compound  symmetry  case  method  remark  substitution energy [eV]
C₂In₂TiV₃  P3m1, #156  Mn substituting for Ti, 1 in 4  mBEEF  doubtful: it includes the strain energy of another functional's geometry  1.64
S₃Sc₂  Fddd, #70  Bi substituting for S (site 1 of 2), 1 in 24  HSE06  doubtful: it includes the strain energy of another functional's geometry  4.19
Ag₂AuCa₄  R3̄m, #166  Cu substituting for Ag, 1 in 8  vdW-DF-cx  doubtful: it includes the strain energy of another functional's geometry  0.61
monoclinic Ag₂CO₃  -  Zr substituting for Ag, 1 in 12  SevenNet-l3i5 (machine-learned potential)  -  -4.35